Calculated properties

crystal, system, theory, largest Cl–Ge–S bond angle [deg]
gaseous GeCl3(SMe)⁺, "doublet, cation of: trichloro(methanethiolato)germane", ωB97X-D3(BJ), 104